First-principles data

r²SCAN run on ordered Hf0.25Ti0.75Si0.5Ge0.5 (space group Pm) finished: E_form = -0.73 eV atom⁻¹
r2SCAN+D3(BJ) run on Ba4PTe2Br (space group I4/mmm) (remark: doubtful: it includes the strain energy of another functional's geometry) finished: E_form = -1.99 eV atom⁻¹
LAK run on Au6MnTi (space group P4/mmm) (remark: doubtful: it includes the strain energy of another functional's geometry) finished: E_form = -0.08 eV atom⁻¹
HSE06 run on Ca2LaTaO6 (space group R-3) finished: E_form = -3.23 eV atom⁻¹